DFT results

| formula | method | remark | adsorption energy from the free atom (negative if bound) [eV] |
|---|---|---|---|
| a single Ta adatom on Co(0001) under 1.5% of biaxial tension | r²SCAN+rVV10 | this method missed its lab check on metal adatoms | -6.545 |
| single Ga adatom on the Pd(100) surface | RPBE | the same calculation in r2SCAN+rVV10 missed its lab check on metal adatoms; the slab's magnetism may be an artefact | -4.013 |
| isolated W adatom on Cu(100) whose top layer contains Ir at a fraction of 1/4 | PBEsol | the same calculation in r2SCAN+rVV10 missed its lab check on metal adatoms; the adatom is metastable, as it's lower once it enters or rearranges the surface; the adatom is partly embedded, or the surface buckles under it; the added element's arrangement is assumed | -6.181 |
| single Bi adatom on the W(211) surface | PBEsol | the same calculation in r2SCAN+rVV10 missed its lab check on metal adatoms | -5.095 |
| single Mg adatom on the Ti(0001) surface | RPBE | the same calculation in r2SCAN+rVV10 missed its lab check on metal adatoms | -1.636 |
| single Pt adatom on the Ir(110) surface | r²SCAN+rVV10 | this method missed its lab check on metal adatoms; the program warned about an electronic state; the slab's magnetism may be an artefact | -6.323 |